Calculated properties

When one Au adatom on free-standing monolayer 1H-MoS₂ with a 21.8° pentagon/heptagon tilt grain boundary (S-S bonded) (at the saddle point for penetration through the sheet) is calculated with r2SCAN+rVV10 (remark: the spin state depends on the k-mesh), the Hirshfeld magnetic moment of Au is 0.04 μB and the total magnetisation is 3 μB.